DFT results

Cu2Zr8AsP (#89), periodic 1/1 multilayer; DFT (r2SCAN); density ρ: 6.933 g/cm³; mean NN distance: 2.767 Å; length of lattice vector a: 6.515 Å; unit-cell parameter c: 5.433 Å; mean separation ⟨d⟩ between phosphorus and its 10 closest neighbors: 2.777 Å; mean separation ⟨d⟩ between arsenic and its 10 closest neighbors: 2.800 Å
ordered RhAl0.5Ga0.5 (#225), periodic 1/1 multilayer; HSEsol; calculated VBM–CBM gap: 0.00 eV
ordered Ta1.5Nb1.5Zn (#148), periodic 2/2 multilayer; WC; N(E) within ~0.4 eV of EF: 1.205 states/eV per atom
PtSe2 (#205); DFT (r2SCAN); E_f: -0.21 eV/atom
Al4WCrTi4 (#83); DFT-PBEsol; total magnetic moment per atom: 0.27 Bohr magnetons per atom
Cu3PtMg2 (#166); DFT (r2SCAN); E_f: -0.38 eV/atom
AlTaSi (#11), periodic 4/4 multilayer; DFT (r2SCAN); N(E) within ~0.4 eV of EF: 0.337 states/eV per atom
ordered Hf0.5Ti0.5Br3 (#162); DFT (LDA) (remark: doubtful: it includes the strain energy of another functional's geometry); E_f: -1.87 eV/atom
RuSc2 (#123); PET-OMAD-S (machine-learned potential); E_f: -0.38 eV/atom
B31 RhGe; PBEsol+DMFT; largest persistent d-electron local moment in the paramagnet: 0.037 μ_B; highest instantaneous on-site magnetic moment of the d electrons: 1.181 μ_B; QP mass enhancement: 1.074
LuOBr, 2D sheet; r2SCAN+D3(BJ); E_vac − E_VBM: 7.44 eV
CuLaBaS3 (#11); hybrid DFT (HSE06); atomic volume: 26.3 Å^3/atom